First-principles data

Task: estimate the ωB97M-V/SMD//B3LYP-D4 with no outer waters result for [Pt(C₃H₄N₂)(H₂O)₃]²⁺(aq) (square planar, singlet, ligand bound by 1 ring N, protonated at ring N; ligand, in any protonation state: imidazole).
Answer: intrinsic atomic orbital charge on Pt 0.92 e, intrinsic atomic orbital charge on the imidazole ligand 0.36 e, mean intrinsic atomic orbital charge per water ligand 0.24 e and intrinsic atomic orbital charge on the most positive H 0.458 e